DFT results

ScY3O6 (space group R-3)
functional: HSE06 with spin-orbit coupling where it matters, at 300 K
density-of-states mass of the electrons in HSE06: 0.52 mₑ

ZrMgN2 (space group R-3m)
functional: HSE06 with spin-orbit coupling where it matters, at 300 K
density-of-states mass of the electrons in HSE06: 0.97 mₑ

BaSb2O6 (barium antimonate) (space group P-31m)
functional: HSE06 with spin-orbit coupling where it matters, at 300 K
density-of-states mass of the electrons in HSE06: 0.44 mₑ

scheelite-type calcium molybdate
functional: HSE06 with spin-orbit coupling where it matters, at 300 K
density-of-states mass of the electrons in HSE06: 2.81 mₑ

AlAsO4 (aluminium arsenate) (space group P3121)
functional: HSE06 with spin-orbit coupling where it matters, at 300 K
density-of-states mass of the electrons in HSE06: 0.49 mₑ

pre-perovskite PTO (space group I4/m)
functional: HSE06 with spin-orbit coupling where it matters, at 300 K
density-of-states mass of the electrons in HSE06: 1.51 mₑ

Mg2GeO4 (space group Fd-3m)
functional: HSE06 with spin-orbit coupling where it matters, at 300 K
density-of-states mass of the electrons in HSE06: 0.35 mₑ

NaCl-type barium monoxide
functional: HSE06 with spin-orbit coupling where it matters, at 300 K
density-of-states mass of the electrons in HSE06: 1.16 mₑ